Computed values

compound, space group, system, method, remark, result
Si36O75H6 model of amorphous SiO2 with a 1:6 OH-to-Si ratio, -, "reaction Si-OH + NH3 → Si-NH2 + H2O of one molecule with one Si-OH bond, for a single site chosen for its low-energy transition state, bond length 1.61 Å, the Si under attack bound to 4 O and the departing O to 1 H and 1 Si at 131° to that bond", rev-vdW-DF2 on r2SCAN+rVV10 geometries, not checked against measurements; the glass is a bond-switching model, energy of the molecule beside the bond before it reacts (relative to the free gas and the empty glass) -0.25 eV
"missing O atom near the interface of amorphous SiO2 with amorphous InGaZnO4, atomistic model 2", -, "5.7 Å deep in a-SiO2, measured from interface 1", HSE, one site in one model; one charge is only metastable; this method missed its lab check, transition level above valence band of amorphous InGaZnO4 (+2/+1) 2.92 eV
reaction Ti(CH3)Cl2* + AlH3Cl* → TiH(CH3)Cl2* + AlH2Cl* on the Al-terminated Al3Ti(110) surface, -, -, r2SCAN+rVV10//rev-vdW-DF2, the same calculation in rev-vdW-DF2 missed its lab check; may include the slab's own magnetism, activation barrier from the separately adsorbed reactants 0.46 eV
"isolated Mo adatom on H-covered Ru(0001) (1 ML H, fcc sites)", -, -, r2SCAN+rVV10, -, distance to the nearest H atom (at the easiest hop's saddle) 1.84 Å; height above the clean surface's outermost atom (at the easiest hop's saddle) 0.78 Å; Bader charge (at the easiest hop's saddle) 0.74 e; magnitude of its Hirshfeld spin moment (at the easiest hop's saddle) 0.00 μB
Si-terminated fluorite NiSi2(111) with one adsorbed O atom per cell, -, "cut with its top layer 0.78 Å above the next (Ni) layer, 151 Å² surface cell", LAK + Boltzmann transport, the same calculation in r2SCAN missed its lab check on pure metals, "diffuseness 1 - p of electron scattering (share of drift momentum lost, 0 if specular) 0.532; added resistivity times thickness per surface of a thick film 16.66 μΩ cm nm; diffuse-scattering cross-section per defect 3.2 Å²; rise in resistivity times thickness over the clean surface's, scaled to one defect per nm² 1.02 μΩ cm nm"
AlFI(a) → AlI(a) + F(a) on IrAl(110)-Al/Ir, -, -, rev-vdW-DF2, this method missed its lab check, activation barrier from the adsorbed reactant 1.07 eV
Zr5CuSn3, P63/mcm, r2SCAN structure, r2SCAN + SOC + Boltzmann transport with a constant mean free path, the same calculation in r2SCAN missed its lab check; a component's sign depends on the scattering that is assumed; may not be converged; so anisotropic that a polycrystal's value can lie far from the mean, ordinary weak-field Hall coefficient at 295 K (negative if electron-like) (field along a) 0.553 ×10⁻¹⁰ m³/C; ordinary weak-field Hall coefficient at 295 K (negative if electron-like) (field along c) 6.38 ×10⁻¹⁰ m³/C; ordinary weak-field Hall coefficient at 295 K (negative if electron-like) (averaged over directions) 2.50 ×10⁻¹⁰ m³/C
"MeOH adsorbed on bare θ-TaN(0001), ending in Ta", -, molecularly adsorbed at 1.12 per nm², r2SCAN+rVV10, "the surface is metastable, as it has a lower form; at best metastable, as a reacted form is lower in r2SCAN+rVV10", deformation energy of the surface 0.10 eV; deformation energy of the adsorbate 0.04 eV; interaction energy of the deformed adsorbate and surface -1.26 eV; nonlocal dispersion term of the adsorption energy -0.23 eV; zero-point energy change on adsorption 0.04 eV; highest harmonic wavenumber of the adsorbate 3640 cm-1
bare TiN(100) versus amorphous Si3N4 with 4.3 NH2 and 4.3 NH per nm², -, "initial uptake of RuO4 after the inhibitor CF3COOH (100 Pa; a full layer wherever it stays), precursor at 10 Pa", transition-state theory on r2SCAN+rVV10 (no better than guessing on published processes), "this method missed its lab check on sticking probabilities; first steps on ideal surfaces, not a film's selectivity; one patch of a glass that a learned potential made; the limits are for a further step that takes 1 s or no time; the slab has a lower form; this approach missed its lab check on selectivity; uptake on Si3N4 is rough; uptake on TiN(100) is rough", lower limit of log10 of the uptake rate on TiN(100) over that on Si3N4 (350 °C) 12.5; upper limit of log10 of the uptake rate on TiN(100) over that on Si3N4 (350 °C) 14.1
amorphous indium-zinc oxide (5:1 In:Zn), -, "Zn atom (bonded to 5 O; 3.89 Å from the defect) at interstitial H (charge -1; as H on metal; nearest metals In at 1.9 Å, In at 2.0 Å, In at 2.7 Å, In at 2.9 Å and In at 3.4 Å)", LAK on r2SCAN geometries, such values missed their lab check; a learned potential made the glass; usually not the lowest form at this charge; includes a lasting rearrangement of the glass, quadrupole coupling C_Q of ⁶⁷Zn -15.4 MHz
"Si(100)-(2×1), with one Cl on each dimer atom", -, "reaction Si2H6 → SiH2(SiH3)* + H* (opening one of the surface's Si-Si bonds), 1.18 nm² cell", HSE06-D3(BJ)//r2SCAN+rVV10, r2SCAN+rVV10 missed its lab check on barriers; a higher saddle may lie on the way, transition-state energy (relative to the separated reactants) 1.78 eV
isolated slab with 4 metal-atom layers built from bulk ferroelectric Pca21 ZrO2 in the (010) orientation, -, "polar axis [001], F-substituted surfaces, 2 O per 27 Å² on each face exchanged for 2 F apiece", HSE06 on r2SCAN+rVV10 geometries, not checked against measurements; it may have no barrier to the lower form; only metastable; the k-mesh can miss a band edge, ionisation energy (face with the higher vacuum level) 10.56 eV; ionisation energy (face with the lower vacuum level) 8.64 eV; electron affinity (face with the higher vacuum level) 5.12 eV; electron affinity (face with the lower vacuum level) 3.21 eV; calculated band gap (counting any surface states) 5.44 eV
the reaction cyclo[CH2CHCHCHCHCHCHCH]* → cyclo[CCHCH2CHCHCHCHCH]* + H* on Al-terminated θ-CuAl2(001), -, -, harmonic transition-state theory on RPBE//rev-vdW-DF2, the surface itself rearranges, "log10 of the forward rate constant in s⁻¹ (200 °C) -3.4; log10 of the forward rate constant in s⁻¹ (300 °C) -0.6; log10 of the forward rate constant in s⁻¹ (400 °C) 1.4; log10 of the backward rate constant in s⁻¹ (300 °C, per site at unit coverages) 1.7"
Ir_W in a-Ni55W45, -, averaged over sites, RPBE on r2SCAN geometries, not checked against measurements; a learned potential made the glass; only 1 site gave a value; sites were chosen for an easy hop of the host's atom, binding energy to a neighbouring W vacancy (positive if they attract) 0.06 eV; barrier to hop into a neighbouring W vacancy 0.67 eV
amorphous InGaZnO4 (cooled at 270 K/ps), -, "In atom (with a share of the trapped electrons; neighbours O at 2.14, 2.20, 2.23 and 2.23 Å; nearest metal Zn at 2.58 Å; 1.97 Å from the defect) at an O vacancy holding one H (charge -1; as H on metal; the missing O was bonded to 1 In, 1 Ga and 1 Zn; nearest metals Zn at 1.6 Å, In at 2.0 Å, Ga at 2.5 Å, Zn at 3.1 Å and Zn at 3.5 Å)", r²SCAN, "a learned potential made the glass; it may ionize in a larger cell; metals trap two of the electrons, and in HSE06 such forms are almost never as stable as charge +1; includes a lasting rearrangement of the glass", gain of s electrons in the atom's sphere (relative to the same atom without the defect) 0.10
ordered Hf0.5Zr0.5O2, No. 7, "hafnium-site iron (Fe_Hf), polar orthorhombic phase, Hf and Zr in alternate (001) planes, charge +2, spin 2, about C1 symmetry, nucleus: Fe with 6 O at 1.79 to 1.94 Å, part of the defect and with the most spin", r2SCAN on HSE06 geometries, "a lower, rearranged state exists; the ground state is unsure", net spin on the atom (in its Voronoi cell) 2.473 electrons
(101) surface of α-cristobalite SiO2 bearing 2.4 trimethylsiloxy and 2.4 OH groups per square nanometer, -, "surface O atom (bonded to Si, and to Hf of the adsorbate; 3.3 Å below the adsorbate-free surface's top heavy atom) beside the adsorbed product of the step O-H* + HfCl4 → O-HfCl3* + HCl, adsorbed at an areal density of 0.61/nm²", r2SCAN+rVV10, one of several forms of this termination; the product may have lower forms, bond length O-Si 1.63 Å; bond length O-Hf (to the adsorbate) 1.91 Å
gas-phase reaction SiHMe(OEt)2 → SiHMe(OEt) + OEt, -, -, a collision-limit estimate on ωB97M-V//PBE0-D3(BJ), not checked against measurements, log10 of an upper bound on the high-pressure rate constant in s⁻¹ (200 °C) -34.6; log10 of an upper bound on the high-pressure rate constant in s⁻¹ (300 °C) -24.9; log10 of an upper bound on the high-pressure rate constant in s⁻¹ (400 °C) -18.2
isolated neutral Cl–Hg diatomic system, -, lowest-energy spin-unrestricted solution found, scalar-relativistic r2SCAN, -, net number of unpaired spins (1.3 Å apart) 1; net number of unpaired spins (1.4 Å apart) 1; net number of unpaired spins (1.5 Å apart) 1; net number of unpaired spins (1.6 Å apart) 1; net number of unpaired spins (1.8 Å apart) 1; net number of unpaired spins (2 Å apart) 1
"aniline adsorbed on hydroxylated wurtzite ZnO(10-10), with 3.0 terminal OH, 3.0 bridging OH and 3.0 H2O per nm²", -, molecularly adsorbed at 0.75 per nm², r2SCAN+rVV10, -, deformation energy of the surface 0.49 eV; deformation energy of the adsorbate 0.02 eV; interaction energy of the deformed adsorbate and surface -1.37 eV; nonlocal dispersion term of the adsorption energy -0.35 eV
H-passivated Ge(001)-(2×1), -, "reaction SiCl2(g) + H* → SiHCl2* (insertion in a surface bond) at a surface Ge atom, lateral cell area of 2.56 nm²", transition-state theory on ωB97M-V//r2SCAN+rVV10, not checked against measurements, "log10 of the rate of crossing the barrier in s⁻¹ (from the gas at 1 Torr, per free site, 300 °C) -1.4; log10 of the rate of crossing the barrier in s⁻¹ (from the gas at 1 Torr, per free site, 400 °C) -1.0; log10 of the rate of crossing the barrier in s⁻¹ (from the gas at 1 Torr, per free site, 500 °C) -0.6; log10 of the rate constant of crossing the barrier in s⁻¹ (from the adsorbed state, 300 °C) 5.4; log10 of the rate constant of crossing the barrier in s⁻¹ (from the adsorbed state, 400 °C) 6.5; log10 of the rate constant of crossing the barrier in s⁻¹ (from the adsorbed state, 500 °C) 7.3"
"unsupported ultrathin film of alpha-phase Al2O3 (corundum, R-3c) consisting of 8 cation layers parallel to (0001)", -, "indices based on a 4.8 × 4.8 × 13.0 Å unit cell, +2% in-plane biaxial strain, no adsorbates", one-shot HSE06 on r2SCAN+rVV10 orbitals and geometries, not checked against measurements; the k-mesh can miss a band edge, "electron affinity (from the bulk band edge, mean of both faces) 0.27 eV"
MoSi2 (molybdenum disilicide), -, "step running along the [1-10] direction on the (110) facet, C11b structure, unreconstructed, one layer high, from the vicinal (1 1 -1) surface with terraces 7.8 Å wide, third lowest-energy edge termination in PBEsol at midway chemical potentials, whose least coordinated atom is Mo with 5 neighbours, with 1 fewer Si atom per period than the crystal and its terraces would have", GGA-PBEsol, -, "lowering of the step energy by relaxation (per period) 215 meV; number of missing neighbours per period (within 3.13 Å, beyond the terraces') 4; step period 4.51 Å; step height 2.26 Å"
the gas-phase insertion SiF4 + SiH2 → SiH2FSiF3, -, -, transition-state theory with Eckart tunneling on r2SCAN-D4//ωB97X-D3(BJ), the same calculation in ωB97M-V missed its lab check on rates; may be far slower at low pressure, "log10 of the rate constant in cm³ molecule⁻¹ s⁻¹ (100 °C, high-pressure limit) -12.6; log10 of the rate constant in cm³ molecule⁻¹ s⁻¹ (200 °C, high-pressure limit) -12.6; log10 of the rate constant in cm³ molecule⁻¹ s⁻¹ (300 °C, high-pressure limit) -12.6; log10 of the rate constant in cm³ molecule⁻¹ s⁻¹ (400 °C, high-pressure limit) -12.5"